Computed values

Within r²SCAN+rVV10, the band of the skeletal bend at CH bonded to two C and Hf (mixed with the bend of CH bonded to two C and Hf; skeletal bend at Hf bonded to six C and two O; the highest in wavenumber of 3 such; one mode per cell) at the reacting site after the step O-H* + Hf(MeCp)2Me(OMe) → O-Hf(MeCp)Me(OMe)* + MeCpH on α-cristobalite SiO2(101) slab bearing 4.9 single silanols (≡Si-OH) per square nanometer of surface (cell area 1.6 nm²) (remark: the product may have lower forms) is found to have a participation of the named motion in the band of 48 %. Within r²SCAN+rVV10, the reaction O-H* + HfCl4 → O-HfCl3* + HCl (first ligand exchange) on chlorinated α-Al2O3(0001), with 5.1 terminal Cl and 5.1 bridging OH per nm² (1.37 nm² cell) (remark: not checked against measurements; includes a rearrangement after desorption) is found to have a gaseous product desorption energy of -0.21 eV. Within PBEsol ΔSCF on r²SCAN+rVV10 geometries, a surface Ga atom (bonded to 5 O, and to Cl of the adsorbate; 1.8 Å below the adsorbate-free surface's top heavy atom) beside the adsorbed product of the step O-H* + AlCl3 → O-AlCl2* + HCl on hydroxylated β-Ga2O3(010) at a terminal OH coverage of 5.8 nm⁻² and a bridging OH coverage of 5.8 nm⁻² (0.73 nm⁻² coverage) (remark: its lab check passed, but had no case like this; the product may have lower forms) is found to have a ΔBE(Ga 2p3/2) vs. the substrate peak of 0.07 eV. Within transition-state theory on HSE06-D3(BJ)//r²SCAN+rVV10, the etch step (*Si)(*SiH)2Si(OCH3) + HCl(g) → (*Si)(*SiH)SiCl(OCH3) + *SiH2 (HCl breaking the Si-Si chain bond) on H-terminated Si(110) (one H per surface Si atom) (1.25 nm² surface cell) (remark: r2SCAN+rVV10 missed its lab check on barriers) is found to have a log10 of the reaction rate per free site in s⁻¹ from the gas phase at 1 Torr and 25 °C of -21.5, a log10 of the reaction rate per free site in s⁻¹ from the gas phase at 1 Torr and 250 °C of -11.0, a log10 of the reaction rate per free site in s⁻¹ from the gas phase at 1 Torr and 600 °C of -5.3, a log base 10 of the per-second reaction rate constant of the adsorbed species at 25 °C of -15.4 and a log base 10 of the per-second reaction rate constant of the adsorbed species at 250 °C of -3.4. the aqueous cleavage of the Si-N bond of Si(NH2)(OH)2-N(SiH3)2 (a cluster model of silicon nitride) by HF with H3PO4 (3 further explicit waters, etchant at 1 mol/L, its parts already together, associative path) was studied in r²SCAN-D4/SMD//B3LYP-D4 (remark: this method missed its lab check; probably overstates the barrier, as another protonated group would leave first; ωB97M-V's Si-N barriers are far below those from measured etch rates), where its free energy of activation ΔG_act (25 °C, max. rise from reactants or any prior minimum) equals 20.7 kJ mol⁻¹ and its base-10 logarithm of the per-bond Eyring rate in s⁻¹ at 25 °C and a pre-associated etchant concentration of 1 mol L⁻¹ equals 9.2. Within PBEsol + non-self-consistent spin-orbit coupling on rescaled r²SCAN geometries, a freestanding 0.78-nm-thick (10-10)-oriented thin film of hexagonal TaSi2 in P6222, hexagonal (11 atomic planes thick, silicon outermost on each side, initially 0.66 Å from the silicon plane beneath, conduction along [0001] at 300 K) (remark: not checked against measurements) is found to have a G_ball/W of 3.51 G₀/nm, a ballistic conductance per unit cross-sectional area of 0.348 ×10¹⁵ S/m², a Sharvin conductance per unit area relative to the bulk value of 1.03 and a σ/σ_bulk (same constant τ) of 0.491. An In atom (bonded to 5 O; 2.56 Å from the defect) at an O vacancy holding one H (charge -1; as H on metal; the missing O was bonded to 1 In and 3 Zn; nearest metals Zn at 2.2 Å, Zn at 2.2 Å, Zn at 2.2 Å, In at 2.3 Å and Zn at 2.7 Å) in amorphous oxide of In and Zn in the atomic ratio 1:1 was studied in r2SCAN (remark: such values missed their lab check, which had only other elements; a learned potential made the glass; it may ionize in a larger cell; metals trap two of the electrons, and in HSE06 such forms are almost never as stable as charge +1), where its ¹¹⁵In NMR quadrupolar coupling parameter C_Q equals 263 MHz and its asymmetry parameter η of the electric field gradient tensor equals 0.06. Al on Si's site next to a vacancy of N in Si2N2O in Cmc21 (in its lowest form at each charge) was studied in DD-r²SCAN (remark: the pair may not be bound; not checked against measurements), where its relaxation volume for q = -2, EF at the VBM equals 10.6 Å^3, its relaxation volume ΔV_rel of the -2 charge state, Fermi energy at the conduction band edge equals -9.6 Å^3, its rate of change of the formation energy with equibiaxial tensile strain in (001), charge -2, Fermi level at the top of the valence band equals -312 meV/% and its strain derivative of the defect formation energy under uniaxial tension along [100], charge state -2, Fermi level at the VBM equals -129 meV/%. An O atom (in HO2; bonded to O, and to 2 In of the surface) of reacted H2O2 (split into HO2 (on In) and H (on O)) on clean bixbyite In2O3(111) surface (0.56 nm⁻² coverage) was studied in r²SCAN+rVV10 (remark: other products may be lower), where its O-O bond distance equals 1.47 angstrom, its shortest O(adsorbate)–In(surface) bond length equals 2.32 angstrom, its longest O–In(surf) bond length equals 2.40 angstrom and its vertical distance above the highest heavy atom of the adsorbate-free surface equals 0.4 angstrom. Within r2SCAN, P_O in B4 ZnO (total magnetic moment 1 μB for q = 0 and 0 μB for q = -1) (remark: this method missed its lab check) is found to have a (0/-) CTL above the VBM of 0.99 eV and a (0/-) CTL below the CBM of 0.27 eV. Measurements on ZnO (P63mc) find a defect level above the valence band of 130 meV (for P, acceptor, O site) and a defect level above the valence band of 130 meV (for P, acceptor, P on O site). An O atom (of a hydroxyl; neighbours Ga at 1.93 Å (which has 5 O), Zn at 2.02 Å (5 O), Zn at 2.14 Å (4 O); H at 0.983 Å; 0.98 Å from the defect) at interstitial H (charge +1; as a hydroxyl; nearest metals Zn at 2.3 Å, Ga at 2.6 Å, Ga at 2.6 Å, Zn at 2.6 Å and Zn at 2.7 Å) in amorphous Ga-Zn oxide (Ga:Zn = 1:1) was studied in LAK ΔSCF on r²SCAN geometries (remark: a learned potential made the glass; without the cell's charged background, about 0.2 eV higher per unit of positive charge), where its O 1s BE shift vs. mean O BE of the defect-free film equals 1.26 eV. Pd_i in cubic Al4Sb3As in P-43m, cubic (alloy with ordered site occupancies) was studied in DD-RSH-CAM (remark: a lower state may be missing; this method missed its lab check on levels), where its zero-phonon transition energy for electron capture by the q = +1 defect equals 1.28 eV. Within binary-encounter-Bethe (BEB) theory on G0W0 levels//ωB97X-D3(BJ), gaseous Sn(OtBu)2 (name: bis(tert-butoxo)tin) (remark: this method missed its lab check) is found to have a maximum total electron-impact ionization cross section of 31.5 Å². Within rev-vdW-DF2, solid Hf(C5H5)2(CH6B)Cl (CH6B has SMILES [BH3-]C) (molecular crystal, sp. gr. P21/c, Z(primitive) = 8, assumed isotypic with the Zr analogue) is found to have a ρ of 2.120 g cm⁻³ and a unit-cell length along the unique axis of 13.085 angstrom. Within HSE06, a N_O-Y_Zr pair in baddeleyite (ZrO2) (q = +3, S = 1/2, 3-fold coordinated O site with a mean Zr–O distance of 2.09 Å, approximate C1 symmetry) is found to have a total net spin on nitrogen atoms of 0.65 electrons, a total net spin on oxygen atoms of 0.34 electrons, a total net spin on yttrium atoms of 0.00 electrons and a total net spin on zirconium atoms of 0.01 electrons. Within optB86b-vdW on r²SCAN geometries, In_Al in cubic AlMo3 in Pm-3n, cubic (rich limits from the elemental reference phases or the onset of spontaneous vacancy formation, neglecting secondary compound phases) (remark: not checked against measurements) is found to have a solution energy of In under Mo-rich conditions, relative to bulk In of 0.75 eV and a solution energy of In under Al-rich conditions, relative to bulk In of 1.66 eV.